First-principles data

- Cr2CoNi9 (space group P4/mmm): r2SCAN + spin-orbit coupling m_orb(Cr) for M ∥ c 0.010 Bohr magnetons, m_orb(Cr) for M ∥ a 0.011 Bohr magnetons
- chalcopyrite ZnSiP2, silicon self-interstitial: r2SCAN with HSE06 band edges (4+/3+) thermodynamic transition level above the valence band edge 0.13 eV, (4+/3+) thermodynamic transition level below the conduction band edge 1.85 eV, (3+/2+) thermodynamic transition level above the valence band edge 0.27 eV, (3+/2+) thermodynamic transition level below the conduction band edge 1.72 eV